Calculations on CuBiO2 (space group No. 11) with PBEsol yield a shortest distance from Bi to its first shell of neighbours of 2.185 Å and a longest distance from Bi to its first shell of neighbours of 2.662 Å.
Calculations on Ba4BiI5 (space group No. 71) with r2SCAN (remark: doubtful: the differences between the cells may be largely numerical noise or rounding) yield a shortest distance from Bi to its first shell of neighbours of 3.488 Å.